Simulation summary

formula; symmetry; system; functional; remark; surface energy per unit area [J/m^2]
Al₃Pd₄Ti; R3̄m, No. 166; (112̄0) face, 4.3 Å thick film; WC; doubtful: it includes the strain energy of another functional's geometry; 1.64
AuBa₂La; P4mm, No. 99; (110) face, 5.5 Å thick film; WC; doubtful: it includes the strain energy of another functional's geometry; 0.67